DFT results

DFT-PBEsol run on PdNiGe2 (Pmc21, orthorhombic) finished: phonon-limited resistivity at 300 K = 14.7 μΩ cm
DFT-PBEsol run on TaMoCN (Pmm2, orthorhombic) (remark: doubtful) finished: phonon-limited resistivity at 300 K = 15.7 μΩ cm
DFT-PBEsol run on V6RhSi (Pm-3) (remark: doubtful) finished: phonon-limited resistivity at 300 K = 111.5 μΩ cm
DFT-r2SCAN run on InGaTe2 (R-3m) finished: phonon-limited resistivity at 300 K = 27.3 μΩ cm